According to PBEsol+DMFT, CrFe2Ni5 (I4/mmm) has a maximum dynamically screened moment of a d shell in the paramagnetic state of 2.040 μ_B and a max. instantaneous d moment of 2.590 μ_B.
At the DFT-r2SCAN level, the (11-20) surface of Sn3Ge4C (P3m1) (4.0 Å film) shows a DOS within ~0.2 eV of E_F of 0.479 states/eV per atom.
At the DFT-r2SCAN level, Cl substituting for O (site 2 of 3) in KInGe2O6 (C2/c) (1 in 24) shows an energy of substitution of 3.3 eV.
At the DFT (LDA) level, a Sb dopant on a Se site (next to 3 Zr) in ZrPtSe2Te2 (No. 156) (1 in every 8 substituted) (remark: doubtful: it includes the strain energy of another functional's geometry) shows an energy of substitution of 1.6 eV.